First-principles data

ScIn2Hf4N7 [C2/m], Ge substituting for In, 1 in 4 | GGA-PBEsol | density of states within about 0.4 eV of the Fermi energy: 0.181 states/eV per atom
B2 NiAl [Pm-3m], Pt substituting for Al, 1 in 16 | DFT-LDA | density of states within about 0.4 eV of the Fermi energy: 0.440 states/eV per atom
Fe15GaAl4 [P4/mmm], Os substituting for Fe (site 3 of 6), 3.33% Os | GGA-PBEsol | density of states within about 0.4 eV of the Fermi energy: 0.743 states/eV per atom | spin polarization near EF: -21.77 % | net spin magnetisation per cell: 66.05 μB | maximum local spin moment: 2.355 μB
Ba4Co3NiGa8 [Cm] | GGA-PBEsol | density of states within about 0.4 eV of the Fermi energy: 0.716 states/eV per atom | mixing energy relative to BaNiGa2 and BaCoGa2 in the Cmcm structure: 0.114 meV/atom
MgLa2Zn4Si3 [C222], Si-site Al (4-fold site), substitution level 1/9 | HSE | density of states within about 0.4 eV of the Fermi energy: 0.212 states/eV per atom
YPdAu4 [R3m], Au-site Zn (6-fold site), substitution level 1/16 | GGA-PBEsol | density of states within about 0.4 eV of the Fermi energy: 0.418 states/eV per atom
Sc6PtTe2 [P31m] | optB88-vdW | density of states within about 0.4 eV of the Fermi energy: 1.120 states/eV per atom
HfRh6Ge3P [P-6m2], neutral interstitial H atom, simulation box of 33 atoms | HISS | density of states within about 0.4 eV of the Fermi energy: 0.297 states/eV per atom